Computed values

Formula  Space group  Case  Theory  Remark  Result
low-cristobalite SiO₂(101) (single-silanol coverage: 4.9 nm⁻²)  -  band of the bend of OH bonded to Hf and Si (mixed with the Si-O stretch of OH bonded to Si; motion of the slab's own bonds; one mode per cell) at the reacting site after the step O-H* + Hf(OMe)4 → O-Hf(OMe)3* + MeOH, A_cell = 1.6 nm²  r2SCAN+rVV10  such values missed their lab check in r2SCAN+rVV10; the product may have lower forms  ν̃_harm 972 1/cm
monoclinic hafnium dioxide  P2₁/c  hydrogen interstitial paired with indium substituting for hafnium (Hᵢ–In_Hf), charge 0, atom: O with 1 H at 0.98 Å, 2 Hf at 2.16 to 2.25 Å and 1 In at 2.22 Å, 1.0 Å from the defect  r2SCAN ΔSCF  such values missed their lab check  O 1s core-level shift relative to the same site in the perfect crystal 2.19 eV; O 1s binding energy minus its site-averaged value in the defect-free lattice 1.95 eV; O 1s initial-state CLS vs. the equivalent site in defect-free bulk 1.55 eV; screening contribution to the O 1s binding-energy shift with respect to the corresponding site in the pristine crystal 0.64 eV
C2/m β-Ga₂O₃ as a free-standing (2̄01) film of 6 cation layers  -  hkl for a 12.2 × 3.0 × 5.8 Å cell, 2×1 in-plane cell, +2 HCl per face per 45 Å²  one-shot HSE06 on r2SCAN+rVV10 orbitals and geometries  this method missed its lab check; sensitive to the arrangement of H; the k-mesh can miss a band edge  ionisation energy from the bulk band edge (mean of both faces) 9.53 eV
zinc-blende GaAs  F-43m  interstitial Si  r2SCAN with HSE06 band edges  a lower state may be missing; the guest may have taken a host atom's site  ZPL position for hole capture by a center of charge 0 0.71 eV; Franck–Condon relaxation energy on hole trapping by the 0 charge state 0.69 eV
one Mn adatom on unsupported graphene with a divacancy whose 4 edge carbons are replaced in alternation by N and O  -  -  HSE06+rVV10 on r2SCAN+rVV10 geometries  not checked against measurements; leaving the opening costs more  activation energy for penetration of the sheet from the site where it lands 0.22 eV
aluminium nitride  P6₃mc  ordered Y-for-Al substitution (1 per 4 Al sites), WZ structure, P3m1 Al₃YN₄ cell, charge state q = 0, Y substituted on whole (0001) planes, tension ∥ [0001], other σij = 0  r2SCAN  -  stored elastic energy at 15% elongation 213.1 meV atom⁻¹; stored elastic energy at 16.2% elongation 241.6 meV atom⁻¹; stored elastic energy at 17.5% elongation 268.2 meV atom⁻¹
gaseous ZrF3Cl  -  name: chlorotrifluorozirconium  CCSD(T)//ωB97X-D3(BJ)  -  VIE 12.57 eV
the aqueous cleavage of the Si-O bond of SiF3-OB(OH)3⁻ (a cluster model of borosilicate glass) by HF with H3O⁺  -  3 further explicit waters, etchant at 1 mol/L, its parts already together, associative path  LC-ωPBE-D3(BJ)/SMD//B3LYP-D4  this method missed its lab check; the change with temperature is unreliable  log10 of the pseudo-first-order Eyring rate constant per bond in s⁻¹ at 80 °C and 1 mol/L preassociated etchant 8.2
the reaction HI* + O* → OH* + I* on Co/Si-terminated CoSi(100)  -  -  r2SCAN+rVV10//rev-vdW-DF2  not checked against measurements; the energy of spin polarization is rev-vdW-DF2's; the slab's lower magnetic state isn't used  surface reaction energy ΔE, each adsorbate in its own cell -1.37 eV
yttrium–silicon co-doped tetragonal ZrO₂ (P42/nmc), on 6.25% and 3.12% of cation sites respectively, with 1.56% of O sites vacant as compensation  -  0 GPa, Zr₂₉Y₂SiO₆₃ quasirandom supercell, single configuration  PBEsol  the same calculation in r2SCAN+rVV10 missed its lab check  energy relative to the polar o-phase (Pca2_1) -28.3 meV per formula unit
an extra Na atom in hydrogenated amorphous silicon carbonitride (SiCN:H) with 39% H  -  charge +1, mean over cells  RPA on r2SCAN's orbitals  not checked against measurements; the glass is a bond-switching model; from 1 of 4 cells  correction to the r2SCAN barrier for migrating 10 Å from the lowest-energy site 0.00 eV
Ni at the coincidence interface of Mo(001) with TiN(001)  -  one solute atom per 0.79 nm², matched at 8:9 surface cells, rotated by 45°, TiN strained by -0.7% and -0.7%  r2SCAN  not checked against measurements; an idealized interface, with no sites tried inside the TiN  impurity segregation energy from substitutional solution in bulk molybdenum, energetically most favourable site (negative if bound) -2.74 eV
211 MAX phase AlCNb₂  -  -  RPBE + Boltzmann transport  the same calculation in r2SCAN missed its lab check  phonon-limited electrical resistivity along a at 295 K 13.7 μΩ·cm; phonon-limited electrical resistivity along c at 295 K 59.1 μΩ·cm; orientationally averaged phonon-limited resistivity at 295 K 18.4 μΩ·cm
the gas-phase reaction InF → In + F  -  -  PBE0-D3(BJ)  -  r(In-F), leaving ligand, reactant geometry 1.995 Å; total Wiberg-Mayer bond index to the leaving ligand 0.65; k_rel (relaxed force constant) of the bond undergoing dissociation 265 N/m; QTAIM charge of the leaving ligand in the reactant -0.78 e; vertical electronic dissociation energy (unrelaxed fragments) 527 kJ/mol
amorphous InGaZnO4 (cooled at 270 K/ps)  -  In atom (bonded to 5 O at 2.05 to 2.27 Å), defect-free, quenched sample 7  r2SCAN  such values missed their lab check, which had only other elements; a learned potential made the glass  quadrupole coupling constant C_Q of ¹¹⁵In -193 MHz; electric-field-gradient (EFG) asymmetry η 0.79
a-In-Ga-O (cation ratio In:Ga = 1:5)  -  O atom (bonded to 1 In and 2 Ga; 2.83 Å from the defect) at interstitial H (charge -1; as H on metal; nearest metals Ga at 1.5 Å, Ga at 2.8 Å, Ga at 3.1 Å, Ga at 3.3 Å and In at 3.4 Å)  LAK on r2SCAN geometries  such values missed their lab check; a learned potential made the glass; usually not the lowest form at this charge  C_Q(¹⁷O) 4.40 MHz
copper  Fm3̄m  atomic N adsorbate on the (100)-oriented surface, N adsorbed at the step and coordinated to 2 Cu in the edge row and 2 Cu in the terrace, on unreconstructed stepped (9 1̄ 1) with 11.4 Å terraces and steps parallel to [011], one N every 7.6 Å along the step  r2SCAN+rVV10 on rescaled PBEsol geometries  not checked against measurements  ΔE vs. lowest-energy terrace site 0.07 eV
MgO  Fm-3m  interstitial F  r2SCAN with HSE06 band edges  a lower state may be missing; the guest may have taken a host atom's site; the host's gap may be too narrow; the carriers probably lie mostly on the host's atoms  ε(1-/1+) − Ev 2.95 eV; Ec − ε(1-/1+) 3.59 eV
hydroxylated wz-ZnO(0001) with 5.6 bridging OH per nm²  -  reaction O-H* + MoO2Cl2 → O-MoO2Cl* + HCl (first ligand exchange), lateral cell area of 1.08 nm²  rev-vdW-DF2//r2SCAN+rVV10  r2SCAN+rVV10 missed its lab check on barriers; a higher saddle may lie on the way; the polar slab has an unscreened field  apparent activation energy (TS relative to the separated reactants) -1.35 eV; Ea,rev (from adsorbed products) 0.32 eV
bond scission NH₃(a) → NH₂(a) + H(a) on Mo(110) with an ethylbenzene adlayer of 1.1 molecules/nm²  -  1.75 nm² cell, PhEt: ethylbenzene  harmonic transition-state theory on optB88-vdW//rev-vdW-DF2  the same calculation in rev-vdW-DF2 missed its lab check on clean surfaces' barriers; any barrier to entering the layer is left out  log10 γ (reaction probability per gas-phase collision with the surface, no blocking by the layer, 300 °C) -0.6
aluminium antimonide  F4̄3m  ruthenium substituting for aluminum (Ru_Al)  r2SCAN+rVV10  this charge state isn't settled  r_min(Ru–Sb), charge state q = -1 2.55 Å; Ru off-site displacement, q = -1 0.29 Å; r_min(Ru–Sb), charge state q = -2 2.59 Å; Ru off-site displacement, q = -2 0.02 Å
EtSH adsorbed on 4H-SiC(0001), with one OH on each top Si atom  -  associative (non-dissociative) adsorption at 1.02 nm⁻²  ωB97M-V//r2SCAN+rVV10  not checked against measurements; an idealized termination  E_slab+ads − E_slab − E_ads,free -0.39 eV
gaseous SiCl2BrI⁻  -  doublet, anion of: bromodichloroiodosilane  ωB97X-D3(BJ)  -  bond angle ∠(Cl–Si–I) 99 degrees
amorphous Al₂O₃ surface bearing 7.2 OH groups per nm²  -  reaction C2H5S2* + H* → ethanedithiol at a full inhibitor layer of 1,2-ethanedithiol (bound by ethanedithiol + OH* → C2H5S2* + H2O; 2.7 per nm²), slab cell with a surface area of 1.11 nm²  transition-state theory on HSE06-D3(BJ)//r2SCAN+rVV10  r2SCAN+rVV10 missed its lab check on layers' densities and losses; one patch of a glass that a learned potential made; the reference surface relaxed to a lower form; the slab has a lower form  kB T² d ln k_fwd/dT at 250 °C 0.28 eV; log10 of the forward reaction rate constant in s⁻¹, T = 250 °C 10.5; lg(k_rev/s⁻¹), T = 250 °C 10.1; Arrhenius desorption energy E_des of the gaseous product, T = 250 °C 1.12 eV; log10 of the rate coefficient for desorption of the gaseous product in s⁻¹ at 250 °C 6.7
gaseous GeCl3(StBu)  -  name: (tert-butanethiolato)trichlorogermane  r2SCAN-D4//ωB97X-D3(BJ)  not checked against measurements  VIE 9.25 eV; first adiabatic ionization energy 8.89 eV; electron affinity (vertical) 0.46 eV; EA_ad 1.71 eV; VDE of the anion 3.15 eV
dissociation of adsorbed CH₂NH₂ into adsorbed CH₂NH and an adsorbed H atom on Al-terminated γ-TiAl(110)  -  -  RPBE//rev-vdW-DF2  -  activation energy (Ea) relative to the adsorbed reactant state 1.26 eV
I₈Pt₃  P4₁2₁2  -  rev-vdW-DF2  -  average volume per atom 34.3 Å³/atom
cadmium(II) telluride  F4̄3m  (110) antiphase boundary, offset in-plane from the ideal structure, free-electron density ne = 2×10²⁰/cm³  r2SCAN  -  expansion normal to the fault plane 0.144 Å
C  Fd-3m  Ni on C's site, net spin 3 μB at charge -1 and 2 μB at charge -2  HISS  -  mass-weighted displacement ΔQ between charge states -1 and -2 0.90 amu^½ Å; largest single-atom relaxation between charge states -1 and -2 0.10 Å
clean Ru(0001)  -  reaction Ta(NMe2)5 → Ta(NMe2)4* + NMe2* (Ta(NMe2)5 = pentakis(dimethylamido)tantalum) at a full inhibitor layer of acetic acid (bound by AcOH → C2H3O2* + ½ H2; 7.6 per nm²), slab cell with a surface area of 1.57 nm²  optB88-vdW//r2SCAN+rVV10  not checked against measurements; a surface atom is drawn up, over an unknown barrier; its electronic state is in doubt; the top may be a constrained point on the way into the layer  apparent barrier (transition state vs. separated reactants) 4.88 eV; ΔE‡ shift of the TS level by the inhibitor (inhibited − uninhibited, best site on each) 6.43 eV
the gas-phase dissociative ionization e⁻ + GaMe2(OCH2CF3) → GaMe(OCH2CF3)⁺ + CH3 + 2 e⁻  -  -  B2GP-PLYP-D3(BJ)//ωB97X-D3(BJ)  not checked against measurements  0 K thermochemical limit for the reaction 9.68 eV
As–Mo pair (neutral atoms, isolated)  -  lowest state identified, spin-unrestricted SCF  scalar-relativistic r2SCAN  -  expectation value of S² at a separation of 0.7 Å 0.75; expectation value of S² at a separation of 0.8 Å 0.75; expectation value of S² at a separation of 0.9 Å 0.75; expectation value of S² at a separation of 1 Å 0.75; expectation value of S² at a separation of 1.1 Å 0.75; expectation value of S² at a separation of 1.2 Å 0.75